DFT results

Calculations on Mg₂RhGa₈ (space group P4/mmm, no. 123) with DFT-r2SCAN yield a spectral extent of optical hyperbolicity of 0.00 eV and an average interband ε₂ between 800 and 2500 nm of 74.
Calculations on AgZn₆Al₃ (space group P-3m1, no. 164) with DFT-r2SCAN yield a spectral extent of optical hyperbolicity of 0.00 eV and an average interband ε₂ between 800 and 2500 nm of 75.
Calculations on La₂Zn₄Al₃Sn (space group P-4m2, no. 115) with DFT-r2SCAN yield a spectral extent of optical hyperbolicity of 0.00 eV and an average interband ε₂ between 800 and 2500 nm of 39.
Calculations on Rh₇Al₃ (space group C2/m, no. 12) with DFT-r2SCAN yield a spectral extent of optical hyperbolicity of 0.00 eV and an average interband ε₂ between 800 and 2500 nm of 64.